Calculated properties

monoclinic HfO2 (space group #14), Zr-Lu pair (Zr_Hf–Lu_Hf), charge +1, spin 1, about C1 symmetry, nucleus: O with 1 Zr at 2.07 Å, 1 Hf at 2.10 Å, 1 O at 2.34 Å and 1 Lu at 2.43 Å, 2.95 Å from the atom with the most spin / r2SCAN on HSE06 geometries / e²qQ/h for ¹⁷O -7.74 MHz / net spin within the atom's Voronoi cell 0.449 electrons